DFT results

According to r²SCAN, rhombohedral Mg4RhPd2Au (R-3m) (-1% [0001] uniaxial strain) has a cell length a of 4.480 Å, a lattice parameter c of 21.70 Å, a density of 8.056 g/cm^3, an average nearest-neighbor distance of 2.669 Å, a shortest Rh–neighbor distance in the first coordination shell of 2.646 Å and a longest Rh bond length in the first coordination shell of 2.720 Å. At the GGA-PBEsol level, SrRu2S4O2 (C2) (+2% biaxial strain in the (001) plane, other dimensions held) shows an average DOS within approximately ±0.2 eV of the Fermi level of 0.451 states/eV per atom, an E_strained − E_unstrained of 9.422 meV atom⁻¹ and a mean biaxial stress (tension positive) of 3.999 GPa. According to GGA-PBEsol, monoclinic In2AlBi3 (Cm) has a lowest zone-centre optic mode frequency (negative when imaginary) of 19.91 cm⁻¹. According to GGA-PBEsol, rhombohedral Ge5SSe3Te (R3m) ((0001)-plane biaxial strain: +1%) has a lowest zone-centre optic mode frequency (negative when imaginary) of 29.53 cm⁻¹.